amorphous InGaZnO4, reaction In-O + HF → In-F + H-O of one molecule with one In-O bond, at one 2.12 Å bond picked for a low transition state, with the attacked In bonded to 6 O, and the leaving O to 1 Zn and 2 In at angles of 116° and 138° to the bond by PBE0-D3(BJ) on r2SCAN+rVV10 geometries (remark: a learned potential made the glass) => calculated gap of the cell at Γ (before the molecule comes) 3.24 eV
clean (111) surface of aluminum, band of the rock of CH3 bonded to Si (the lower in wavenumber of 2 such; 3 modes per cell) at the reacting site after the step SiMe3* → SiMe2* + Me* (earlier: SiMe3(NMe2) dissociates at its bond to NMe2), A_cell = 1.1 nm² by rev-vdW-DF2 (remark: such values missed their lab check in r2SCAN+rVV10; the product may have lower forms) => harmonic wavenumber (intensity-weighted mean) 740 cm-1